Calculated properties

GaMn (R-3m), point defect Mo_Mn (site 1 of 3), 1 in 13 by GGA-PBEsol => density of states within about 0.4 eV of the Fermi energy 0.822 states/eV per atom, spin polarization near the Fermi level 11.16 %, net spin magnetisation per cell 21.97 μB, maximum spin magnetic moment on a single atom 2.082 μB
Al4Ag3AuSr2 (C222) by HISS => density of states within about 0.4 eV of the Fermi energy 0.384 states/eV per atom